DFT results

compound, symmetry, method, result
Sn₂RuCoLa₆, "I4/mmm, tetragonal", r²SCAN, ρλ figure of merit along the worst transport axis 19.5 ×10⁻¹⁶ Ω m²
TiPt2Zn2, C2/m, r²SCAN, ρλ figure of merit along the worst transport axis 25.6 ×10⁻¹⁶ Ω m²
Pt₂RuSc₄, "R3̄m, rhombohedral", r²SCAN, ρλ figure of merit along the worst transport axis 15.2 ×10⁻¹⁶ Ω m²
AlNi₄Nb, "C2/m, monoclinic", r²SCAN, ρλ figure of merit along the worst transport axis 21.4 ×10⁻¹⁶ Ω m²
AlZnY, "Pnma, orthorhombic", r²SCAN, ρλ figure of merit along the worst transport axis 24.5 ×10⁻¹⁶ Ω m²; transport spin polarization Pt 12 %
Ni₈Fe₂Nb, "C2/m, monoclinic", r²SCAN, ρλ figure of merit along the worst transport axis 23.6 ×10⁻¹⁶ Ω m²; transport spin polarization Pt 28 %
Al₄YLa₃, "P4/mmm, tetragonal", r²SCAN, ρλ figure of merit along the worst transport axis 54.6 ×10⁻¹⁶ Ω m²
Ta₃Si, "Pnma, orthorhombic", r²SCAN, ρλ figure of merit along the worst transport axis 47.9 ×10⁻¹⁶ Ω m²